monoclinic HfO2 (-111) surface after fluorination (18.3 × 10¹⁴ F atoms/cm²), surface Hf atom (bonded to 7 O and F; 5.5 Å below the adsorbate-free surface's top heavy atom) beside intact adsorbed AlEt3, 0.76 nm⁻² coverage / PBEsol ΔSCF on r²SCAN+rVV10 geometries (remark: its lab check passed, but had no case like this; the surface is metastable, as it has a lower form; partly dissociated, with a bond stretched by over 18%; a bond of the surface opens; less sure for a transition metal in a compound) / hafnium 4f7/2 core-electron binding energy shift (ΔCEBE) from the same level in the substrate: 0.04 eV